monoclinic zirconia (P2₁/c), (Sr_Zr + La_Zr) complex | HSE06 | binding energy (positive if they attract) (Fermi level at mid-gap): -0.18 eV | binding energy (positive if they attract) (Fermi level at the conduction band's bottom): -0.18 eV
h-BN (P63/mmc), N on B's site next to interstitial H | HSE06 (remark: the host may rearrange around N_B–H_i(-1)) | binding energy (positive if they attract) (N_B(0) + H_i(-1) → N_B–H_i(-1)): 1.14 eV
IGZO (P2/m), (v_In + Mg_Zn) complex, compositionally ordered alloy | HSE06 (remark: Mg_Zn–v_In(-3) can rearrange into a lower defect; Mg_Zn–v_In can rearrange into a lower defect) | binding energy (positive if they attract) (Fermi level at the conduction band's bottom): -0.04 eV
4H-silicon carbide, complex formed by vanadium substituting for Si and Al substituting for Si | HSE06 | binding energy (positive if they attract) (Fermi level at the valence band's top): 0.45 eV | binding energy (positive if they attract) (Fermi level at mid-gap): 0.14 eV | binding energy (positive if they attract) (Fermi level at the conduction band's bottom): -0.47 eV | binding energy (positive if they attract) (between neutral defects): 1.53 eV
monoclinic HfO2 (P21/c), La on Hf's site next to Si on Hf's site | HSE06 (remark: the host may rearrange around La_Hf–Si_Hf(+2); the host may rearrange around La_Hf(+2)) | binding energy (positive if they attract) (Fermi level at the host's own trapped hole's level): 0.83 eV
zinc-blende SiGe (F-43m), P on Si's site next to a vacancy of Ge, an ordered alloy | HSE06 (remark: P_Si–v_Ge(-2) can rearrange into a lower defect; P_Si(+1) can rearrange into a lower defect; v_Ge(-3) can rearrange into a lower defect) | binding energy (positive if they attract) (P_Si(+1) + v_Ge(-3) → P_Si–v_Ge(-2)): 1.59 eV
wurtzite gallium nitride (P6₃mc), (S_N + Be_Ga) complex | HSE06 | binding energy (positive if they attract) (Fermi level at the valence band's top): 0.80 eV | binding energy (positive if they attract) (Fermi level at mid-gap): 1.21 eV | binding energy (positive if they attract) (Fermi level at the conduction band's bottom): 1.21 eV | binding energy (positive if they attract) (between neutral defects): 4.00 eV
zinc-blende indium phosphide (F4̄3m), (v_In + S_P) complex | HSE06 (remark: S_P–v_In(+1) can rearrange into a lower defect; S_P–v_In can rearrange into a lower defect; v_In(0) can rearrange into a lower defect; the host may rearrange around v_In(0); v_In can rearrange into a lower defect) | binding energy (positive if they attract) (S_P(+1) + v_In(0) → S_P–v_In(+1)): 0.41 eV
hafnon (hafnium silicate), (Y_Hf + P_Si) complex | HSE06 (remark: some electrons of P_Si–Y_Hf(-4) may be the host's own; P_Si–Y_Hf(-4) may not be converged; some electrons of P_Si(-5) may be the host's own; P_Si(-5) may not be converged) | binding energy (positive if they attract) (Fermi level at the conduction band's bottom): -1.35 eV
sinoite (disilicon dinitride oxide), (Hᵢ + O_N) complex | PBE0 | binding energy (positive if they attract) (O_N(+1) + H_i(-1) → O_N–H_i(0)): 2.76 eV
alpha-quartz silica, (Liᵢ + v_Si) complex | r2SCAN (remark: the atom fills the vacancy; v_Si–Li_i(-3) may not be converged; v_Si(-4) may not be converged) | binding energy (positive if they attract) (v_Si(-4) + Li_i(+1) → v_Si–Li_i(-3)): 5.87 eV
diamond cubic silicon, (v_Si + Sb_Si) complex | HSE06 (remark: the host may rearrange around v_Si(-2)) | binding energy (positive if they attract) (Fermi level at the conduction band's bottom): 1.67 eV
hexagonal lanthanum oxide, (Zr_La + N_O) complex | HSE06 | binding energy (positive if they attract) (N_O(-1) + Zr_La(+1) → N_O–Zr_La(0)): 0.53 eV | binding energy (positive if they attract) (N_O(-1) + Zr_La(-1) → N_O–Zr_La(-2)): 0.27 eV
bixbyite indium oxide, (Ge_In + C_O) complex | PBE0 (remark: the host may rearrange around C_O–Ge_In(+5); C_O–Ge_In(+5) may not be converged; the host may rearrange around C_O(+4)) | binding energy (positive if they attract) (C_O(+4) + Ge_In(+1) → C_O–Ge_In(+5)): -0.37 eV
2H-molybdenum disulfide (P6₃/mmc), (Ti_Mo + O_S) complex | r2SCAN | binding energy (positive if they attract) (O_S(0) + Ti_Mo(0) → O_S–Ti_Mo(0)): 0.38 eV | binding energy (positive if they attract) (O_S(0) + Ti_Mo(-1) → O_S–Ti_Mo(-1)): 0.34 eV | binding energy (positive if they attract) (O_S(0) + Ti_Mo(-2) → O_S–Ti_Mo(-2)): 0.27 eV
HZO (Pc), (W_Hf + F_O) complex, compositionally ordered alloy | r2SCAN (remark: some electrons of F_O–W_Hf(-2) may be the host's own; some electrons of W_Hf(-3) may be the host's own) | binding energy (positive if they attract) (F_O(+1) + W_Hf(-3) → F_O–W_Hf(-2)): 0.67 eV
zinc-blende GaAs (F-43m), Ga on As's site next to Zn on Ga's site | HSE06 | binding energy (positive if they attract) (Fermi level at the valence band's top): 0.82 eV | binding energy (positive if they attract) (Fermi level at mid-gap): 0.38 eV | binding energy (positive if they attract) (Fermi level at the conduction band's bottom): -0.86 eV | binding energy (positive if they attract) (between neutral defects): 0.93 eV
2H-WSe2 (P63/mmc), P on Se's site next to a vacancy of W | HSE06 (remark: P_Se–v_W can rearrange into a lower defect) | binding energy (positive if they attract) (Fermi level at mid-gap): 0.35 eV
α-germanium, (S_Ge + As_Ge) complex | HSE06 | binding energy (positive if they attract) (As_Ge(+1) + S_Ge(0) → As_Ge–S_Ge(+1)): 1.04 eV
zinc-blende ZnTe, (Cl_Te + Cl_Te) complex | HSE06 | binding energy (positive if they attract) (Fermi level at the valence band's top): -0.22 eV | binding energy (positive if they attract) (Fermi level at mid-gap): -0.22 eV
alpha-alumina, (Zr_Al + N_O) complex | PBE0 (remark: N_O–Zr_Al(+4) may not be converged; the host may rearrange around N_O–Zr_Al(+4)) | binding energy (positive if they attract) (N_O(+3) + Zr_Al(+1) → N_O–Zr_Al(+4)): -0.42 eV
CuAu-type GaInAs₂, (Zn_Ga + S_As) complex, compositionally ordered alloy | HSE06 | binding energy (positive if they attract) (S_As(+1) + Zn_Ga(-1) → S_As–Zn_Ga(0)): 0.53 eV
beta-Ga2O3 (C2/m), Sn on Ga's site next to interstitial O | HSE06 (remark: Sn_Ga–O_i(+1) is lower with its parts further apart) | binding energy (positive if they attract) (Fermi level at mid-gap): -0.08 eV
rutile germanium dioxide (P4₂/mnm), (Hᵢ + v_Ge) complex | HSE06 (remark: the host may rearrange around v_Ge–H_i(+1); v_Ge–H_i can rearrange into a lower defect; v_Ge(0) can rearrange into a lower defect; the host may rearrange around v_Ge(0); v_Ge can rearrange into a lower defect) | binding energy (positive if they attract) (Fermi level at the valence band's top): 1.77 eV